compound, space group, case, theory, V/N [Å³/atom]
HfMo3N4, C2/m, -, r2SCAN meta-GGA, 10.5
monoclinic HfZrTa4Mo2C6, Pm, biaxially strained by -0.75% in the (010) plane, r2SCAN meta-GGA, 12.3
monoclinic BaSeP2O8, C2/m, biaxially strained by -4.5% in the (001) plane, DFT (PBEsol), 13.1
tetragonal Sr2CuO2ClI, I4mm, -, r2SCAN meta-GGA, 20.8
tetragonal RuIrNi3Al5, P4mm, biaxially strained by +3% in the (001) plane, PET-OMAD-S (machine-learned potential), 12.8
cubic BaAlBr6, Fm-3m, under an applied pressure of 3 GPa, r2SCAN meta-GGA, 40.2
In3Sc2N5, C2/m, +2% uniaxial strain along [001], PET-OMAD-S (machine-learned potential), 12.2
monoclinic Ir4Mn, C2/m, under an applied pressure of 8 GPa, PET-OMat-S (machine-learned potential), 13.6